First-principles data

According to r²SCAN, Ir2CuPtAl4 (space group C222) has a lowest zone-center optical phonon frequency (negative if imaginary) of 84.33 cm⁻¹.
At the HSE06 level, Li5H4F (space group C2/m) shows a lowest zone-center optical phonon frequency (negative if imaginary) of 232.1 cm⁻¹.
According to r²SCAN, GaNbO4 (space group C2/m) ((001) biaxial strain, ε = +0.75%) has a lowest zone-center optical phonon frequency (negative if imaginary) of 105.8 cm⁻¹, a mean clamped-ion dielectric constant of 4.229 and a mean long-wavelength refractive index of 2.056.
In the lab, CuInS2 (chalcopyrite, I-42d) shows a thermal conductivity of 0.037 W/(cm K). At the PET-OMat-S+D3(BJ) (machine-learned potential) level, CuAu-ordered CuInS2 (space group P-4m2) shows a lowest zone-center optical phonon frequency (negative if imaginary) of 58.85 cm⁻¹, a lattice thermal conductivity (κ_xx + κ_yy + κ_zz)/3 at 300 K of 9.552 W/m·K, a 300 K lattice thermal conductivity (LTC) transverse to the c axis of 10.51 W/m·K, a c-axis phonon thermal conductivity κ_ph at T = 300 K of 7.627 W/m·K and a mean κ_lat of the monoisotopic crystal at T = 300 K of 9.620 W/m·K.
According to PBEsol, ZrMo2CN2 (space group Imm2) has a lowest zone-center optical phonon frequency (negative if imaginary) of -148.9 cm⁻¹.
At the PET-MAD-S 1.6 (machine-learned potential) level, B7P2As3Sb2 (space group R3m) (+3.6% biaxial strain in the (11-20) plane) shows a lowest zone-center optical phonon frequency (negative if imaginary) of 62.46 cm⁻¹.
At the PBEsol level, AuInTe4 (space group C2/m) ((001) biaxial strain, ε = +1.5%) shows a lowest zone-center optical phonon frequency (negative if imaginary) of -46.67 cm⁻¹.
At the PBEsol level, SrLiAs (space group P63/mmc) shows a lowest zone-center optical phonon frequency (negative if imaginary) of 87.09 cm⁻¹.
According to PBEsol, MgAgCu2 (space group P4/mmm) has a lowest zone-center optical phonon frequency (negative if imaginary) of 118.9 cm⁻¹.
According to MACE-MPA-0 (machine-learned potential), MnNi5 (space group Cmmm) (at the lattice parameters of TaNi5) has a lowest zone-center optical phonon frequency (negative if imaginary) of 144.7 cm⁻¹.
At the r²SCAN level, Ag5BiF8 (space group C2/m) (at the lattice parameters of Ag5InF8) shows a lowest zone-center optical phonon frequency (negative if imaginary) of -55.33 cm⁻¹.
According to r²SCAN+D3(BJ), Cd2Ga2S5 (space group P-3m1) has a lowest zone-center optical phonon frequency (negative if imaginary) of 38.52 cm⁻¹.
According to EAM (force field), Au3Ag2 (space group C2/m) (at 8 GPa) has a lowest zone-center optical phonon frequency (negative if imaginary) of 71.83 cm⁻¹.
According to r²SCAN, Sc3Pb (space group P63/mmc) has a lowest zone-center optical phonon frequency (negative if imaginary) of 76.31 cm⁻¹.
At the HSE06 level, Ru2Al2Ge (space group P-3m1) shows a lowest zone-center optical phonon frequency (negative if imaginary) of 98.46 cm⁻¹.
At the r²SCAN level, Na2BaSrAs2 (space group P-4m2) shows a lowest zone-center optical phonon frequency (negative if imaginary) of 61.20 cm⁻¹.
According to PBEsol, chalcopyrite CuTlTe2 ((001) biaxial strain, ε = -1%) has a lowest zone-center optical phonon frequency (negative if imaginary) of 36.25 cm⁻¹.
According to PBEsol, InGeGaTe3 (space group I4mm) ((100) in-plane biaxial strain of +2%, no out-of-plane cell relaxation) has a lowest zone-center optical phonon frequency (negative if imaginary) of -47.25 cm⁻¹.
At the HSE06 level, In4SbBi3 (space group P-43m) shows a lowest zone-center optical phonon frequency (negative if imaginary) of 27.77 cm⁻¹.
According to HSE06, cubic antiperovskite Ca3GeO has a lowest zone-center optical phonon frequency (negative if imaginary) of 106.0 cm⁻¹.
According to r²SCAN, LaBiAl2O6 (space group R3) ((0001) biaxial strain, ε = +3%) has a lowest zone-center optical phonon frequency (negative if imaginary) of 64.97 cm⁻¹, a mean clamped-ion dielectric constant of 4.988, a mean long-wavelength refractive index of 2.233 and a double refraction (n_e − n_o) of -0.048.
At the r²SCAN+D3(BJ) level, NaLiSc2Te4 (space group I-4) shows a lowest zone-center optical phonon frequency (negative if imaginary) of 38.88 cm⁻¹, a mean clamped-ion dielectric constant of 5.126, a mean long-wavelength refractive index of 2.264 and a double refraction (n_e − n_o) of 0.038.
At the MACE-MPA-0 (machine-learned potential) level, ordered Ge0.5Si2.5C (space group Amm2) (remark: doubtful: it relaxed to a cell whose proportions differ from the given one's by over 8%) shows a lowest zone-center optical phonon frequency (negative if imaginary) of 112.1 cm⁻¹.
At the r²SCAN level, ZrGaAl2 (space group I4/mmm) shows a lowest zone-center optical phonon frequency (negative if imaginary) of 69.88 cm⁻¹.
At the PET-MAD-S 1.6 (machine-learned potential) level, Ba2Ag2SeTeF2 (space group P4mm) ((100) biaxial strain, ε = +1.5%) shows a lowest zone-center optical phonon frequency (negative if imaginary) of 48.20 cm⁻¹.
At the r²SCAN level, MgInAlTe4 (space group I-4) shows a lowest zone-center optical phonon frequency (negative if imaginary) of 56.30 cm⁻¹, a mean clamped-ion dielectric constant of 6.920, a mean long-wavelength refractive index of 2.631 and a double refraction (n_e − n_o) of 0.038.
At the r²SCAN level, Ag2S3 (space group Fdd2) shows a lowest zone-center optical phonon frequency (negative if imaginary) of 10.13 cm⁻¹, a lattice thermal conductivity (κ_xx + κ_yy + κ_zz)/3 at 300 K of 0.430 W/m·K and a mean κ_lat of the monoisotopic crystal at T = 300 K of 0.429 W/m·K.
At the PBEsol level, Zn4As2IBr (space group I-4) (-0.8% biaxial strain in the (100) plane) shows a lowest zone-center optical phonon frequency (negative if imaginary) of 37.55 cm⁻¹.
At the PBEsol level, Mg2BeHgZn2Te6 (space group C2) shows a lowest zone-center optical phonon frequency (negative if imaginary) of 33.11 cm⁻¹.
At the MACE-MPA-0 (machine-learned potential) level, Pb4ZnS3Se2 (space group I4mm) shows a lowest zone-center optical phonon frequency (negative if imaginary) of -111.8 cm⁻¹.
At the PET-MAD-S 1.6 (machine-learned potential) level, CsAuCl6 (space group R-3) shows a lowest zone-center optical phonon frequency (negative if imaginary) of 41.41 cm⁻¹.
At the PBEsol level, La3ZnIn2 (space group P4/mmm) ((001) biaxial strain, ε = +0.75%) shows a lowest zone-center optical phonon frequency (negative if imaginary) of 61.28 cm⁻¹.